First-principles data

With rev-vdW-DF2, we obtain for the band of the O-H stretch of OH bonded to Si (one mode per cell) at the reacting site after the step O-HfBr3* + H → O-HfBr2* + HBr (earlier: HfBr4 binds at O-H and loses Br as HBr) on SiO2(101) (α-cristobalite, 4.9 single silanols/nm²) (1.6 nm² per periodic cell) (remark: not checked against measurements; the product may have lower forms) an out-of-plane IR intensity per cell of 43 km/mol. Calculations on Ti on Si's site next to interstitial O in 4H-SiC (P63mc) (4H polytype, charge +1, Cs symmetry) with RPBE at r2SCAN's lattice yield an O–C bond length at the defect of 1.379 angstrom. Calculations on Na migration by the vacancy mechanism in RhSi (Pnma) (on Si's site, paired with a vacancy of Si, axes b < a < c) with PBEsol on r2SCAN geometries (remark: the same calculation in r2SCAN missed its lab check) yield an activation energy of diffusion at a fixed vacancy concentration of 0.69 eV. With r2SCAN+rVV10//rev-vdW-DF2, we obtain for Co(iPr-dad)2 adsorbed on Co/Si-terminated CoSi2(110) (iPr-dad: 1,4-diisopropyl-1,4-diazabutadiene) (remark: the same calculation in rev-vdW-DF2 missed its lab check) an adsorbate binding energy (negative = attractive) of -1.74 eV and a ΔEf [Co(s), CH4(g), NH3(g), H2(g) reference] of 16.11 eV. With r2SCAN+rVV10, we obtain for a C atom (bonded to 2 H, C and Zn; one of 2 alike) of intact adsorbed ZnEt2 on β-Si3N4(10-10) with 4.5 NH2 and 4.5 NH per nm² (coverage 0.76 per nm²) an interatomic distance between bonded C and H atoms of 1.10 angstrom, a r(C-C) of 1.53 angstrom, an interatomic distance between bonded C and Zn atoms of 1.98 angstrom and a height relative to the topmost heavy atom of the surface before adsorption of 1.0 angstrom. Calculations on Ir at the Σ13 (510)[001] symmetric tilt grain boundary in bcc Mo (areal solute density 1/0.76 nm⁻²) with DFT-r2SCAN (remark: not checked against measurements) yield a FS segregation energy with the solute staying at the site exposed by cleavage, substitutional site in bulk Mo as zero (negative = bound) of -1.38 eV. With TASK, we obtain for nitrogen vacancy near the Al2O3/GaN(0001) interface (distance from interface 1 1.5 Å, within GaN, (0001) Ga-face in contact with Al2O3) (remark: one site in one model; a metastable level in HSE06; the defect moves or rebonds away from this site; includes a wider rearrangement of the stack; the same calculation in HSE06 missed its lab check) an ε(+3/+2) − E_VBM, GaN of 1.88 eV. Calculations on the oxygen atom adsorbed on the Sc termination of ScSi(010) (axes c < a < b, 1.7 O atoms/nm², most stable site) with rev-vdW-DF2 (remark: this method missed its lab check on pure metals) yield a ΔE_ads for H2O(g) + * → O* + H2(g) (negative if exothermic) of -1.49 eV. With r2SCAN+rVV10//rev-vdW-DF2, we obtain for the reaction AlH(iPr-amd)* → AlH* + iPr-amd* on Al/Cu-terminated θ-CuAl2(101) (iPr-amd: N,N'-diisopropylacetamidinate) (remark: the same calculation in rev-vdW-DF2 missed its lab check) a forward barrier Ea,fwd, referenced to the adsorbed reactant of 0.85 eV. With r2SCAN molecular dynamics, we obtain for the recoil ejection of F from the surface of initially bare α-Al2O3(0001), then modified (O replaced by 2 F: 2.9 per nm²) (kick along the outward normal to the F atom, which has 2 F-Al bonds to the surface and lies 0.32 Å below the highest atom, 1.37 nm² cell at 0 K) (remark: not checked against measurements; the fragment may still share charge with the slab where its flight was stopped; from the kinematics of one elastic head-on hit from behind, so not a sputtering threshold) a binary-collision lower limit on the He ion energy needed for the threshold recoil of 17.0 eV, a binary-collision lower limit on the Ne ion energy needed for the threshold recoil of 9.79 eV, a binary-collision lower limit on the Ar ion energy needed for the threshold recoil of 11.2 eV, a binary-collision lower limit on the Kr ion energy needed for the threshold recoil of 16.2 eV, a binary-collision lower limit on the Xe ion energy needed for the threshold recoil of 22.1 eV and an electron energy Ee required to produce the threshold recoil in a head-on elastic collision of 78.6 keV. Calculations on the Si-site vacancy in the interface region of SiO2 on a 4H-SiC(1-100) substrate (5.6 Å into the 4H-SiC from interface 2, at a site bonded to 4 C, Fermi level at the VBM of 4H-SiC, against Si) with DFT-r2SCAN (remark: one site in one model; the defect moves or rebonds away from this site; not checked against measurements) yield an E_f (q = +2) of 4.77 eV, an E_f (q = +1) of 5.67 eV and an E_f (q = 0) of 7.34 eV. With harmonic transition-state theory on rev-vdW-DF2, we obtain for the elementary step Ir(CH2CHCH2)3* → Ir(CH2CHCH2)2(CH2CCH2)* + H* on CH2CHCH2-covered Ir(111) with 1.9 preadsorbed CH2CHCH2 per nm² (slab cell with a surface area of 1.61 nm²) (remark: this method missed its lab check on clean surfaces' barriers; may be too fast, as any rise to the separated fragments isn't counted) a lg(k_fwd/s⁻¹) at 200 °C of 9.1, a lg(k_fwd/s⁻¹) at 300 °C of 9.7 and a lg(k_fwd/s⁻¹) at 400 °C of 10.1.